Compound	Space group	Theory	Mean atomic volume [Å³/atom]
Y₂In₂Se	C2/m	DFT-HSE06	25.8